Computed values

Ag2Au4CdZn (I4/mmm), ε_[110] = +1%, uniaxial / HSE03 / N(E) within ~0.2 eV of E_F: 0.229 states/eV per atom / strain energy per atom: 0.418 meV/atom / uniaxial stress σ (positive in tension): 0.754 GPa
1T-NbTe2 / LDA (VWN) / N(E) within ~0.2 eV of E_F: 0.687 states/eV per atom / ⟨v_F⟩: 4.255 10⁵ m/s
BaGaSrZn (R3m) / vdW-DF3-opt2 / N(E) within ~0.2 eV of E_F: 1.084 states/eV per atom / ⟨v_F⟩: 2.225 10⁵ m/s
PbSiSn (P-3m1) / WC / N(E) within ~0.2 eV of E_F: 0.246 states/eV per atom